Computed values

At the r2SCAN-L level, a neutral germanium antisite on the manganese site (GeMn) in CaIrO3-type manganese metagermanate (30-site supercell) (remark: not the ground state) shows a total magnetization of the cell of 25 Bohr magnetons and a max. atomic spin moment ms of 4.531 Bohr magnetons. At the HSE06 level, a neutral aluminum vacancy (VAl) in AlMnS4Y [Imma, #74] (28-site supercell) (remark: not the ground state) shows a total magnetization of the cell of 17 Bohr magnetons and a max. atomic spin moment ms of 4.161 Bohr magnetons. According to SOGGA, a freestanding sheet of B2O9S2 [C2, #5] (2-layer stack) has a calculated smallest direct gap of 7.385 eV. According to mBEEF, Al2Ga3P2As3 [Cm] (remark: doubtful: it includes the strain energy of another functional's geometry) has a ΔHf of -0.5 eV/atom.